Computed values

Q: What does GGA-PBEsol give for the polar Pca2₁ phase of Hf0.5Zr0.5O2 doped with N on 6.25% of anion sites and compensated by vacancies on 3.12% of O sites (stress-free, one quasi-random Hf16Zr16O58N4 cell, single domain, axis 1 the long one and 3 along the polarization as counted from fluorite) (remark: not checked against measurements; functionals disagree widely)?
A: The d33 is -0.1 pm/V and the effective thin-film piezoelectric constant d33,f, clamped in plane, along c is -0.83 pm/V.

Task: estimate the DD-RSH-CAM result for the point defect Cr_i in rhombohedral BaTiO3 (remark: a lower state may be missing; less sure for a partly filled d or f shell; this method missed its lab check).
Answer: triple donor level (3+/2+) above Ev 2.07 eV and triple donor level (3+/2+) below Ec 3.24 eV

Task: estimate the transition-state theory on r2SCAN+rVV10 (no better than guessing on published processes) result for the initial uptake of tetrakis(dimethylamido)hafnium after the inhibitor acetic acid (100 Pa; a layer with a one-molecule gap in each cell wherever it stays) on Cu(111) (clean) vs. a-SiO2 (4.1 OH nm⁻²) (precursor at 10 Pa) (remark: this method missed its lab check on sticking probabilities; first steps on ideal surfaces, not a film's selectivity; one patch of a glass that a learned potential made; the limits are for a further step that takes 1 s or no time; the slab has a lower form; this approach missed its lab check on selectivity; uptake on Cu(111) is rough; uptake on SiO2 is rough).
Answer: lower bound on log10 of the ratio of uptake rates, Cu(111) to SiO2, at 150 °C -11.1, lower bound on log10 of the ratio of uptake rates, Cu(111) to SiO2, at 250 °C -10.8, upper limit of the common logarithm of the uptake rate on Cu(111) divided by that on SiO2, 150 °C -7.0 and upper limit of the common logarithm of the uptake rate on Cu(111) divided by that on SiO2, 250 °C -6.0

Q: What does HSE06 (partly with r2SCAN force constants) + T-matrix and Boltzmann transport give for the point defect Ni_i in AlN (neutral, 1e20 defects/cm³) (remark: the same calculation in r2SCAN missed its lab check)?
A: The mean defect scattering rate of 2 THz phonons is 0.94 ns⁻¹, the mean defect scattering rate of 3 THz phonons is 8.9 ns⁻¹, the mean defect scattering rate of 4 THz phonons is 110 ns⁻¹, the mean defect scattering rate of 6 THz phonons is 75 ns⁻¹, the mean defect scattering rate of 8 THz phonons is 89 ns⁻¹ and the mean defect scattering rate of 12 THz phonons is 89 ns⁻¹.